DFT results

diffusion of the Ti vacancy along the Σ5 (001) twist grain boundary in rock-salt TiN by RPBE (remark: not checked against measurements) => diffusion barrier along [310] 1.89 eV, diffusion barrier along [-130] 1.89 eV, lowest activation energy for migration along the boundary minus that in the bulk -1.64 eV, migration barrier in the easiest direction minus the bulk's, plus the segregation energy -2.51 eV
tungsten monocarbide [P-6m2], Os diffusion via vacancies, on W's site, paired with a vacancy of W by optB86b-vdW on r2SCAN geometries (remark: not checked against measurements; activation energies built on it missed their lab check) => diffusion barrier along [001] 4.25 eV, upper bound on the barrier to 3D long-range migration, Em 4.67 eV, maximum saddle-point energy of the dopant-moving jumps, with the lowest dopant–vacancy pair as zero 2.99 eV
titanium(IV) carbide [Fm-3m], migration of the Pd interstitial by r2SCAN (remark: not checked against measurements) => Em (3D) 2.94 eV, formation energy of the highest transition state for Pd migration, referenced to bulk Pd 9.51 eV, energy cost of the true interstitial over the most stable form, where it replaces a host atom on its site 2.63 eV, interstitial migration energy Em along a path that never takes a substitutional site 0.67 eV
sphalerite (zinc(II) sulfide), Zn-vacancy-assisted migration of Zn-site Ti, path: the lowest for long-range travel, charge 0 by r2SCAN (remark: not checked against measurements) => barrier height for migration 1.24 eV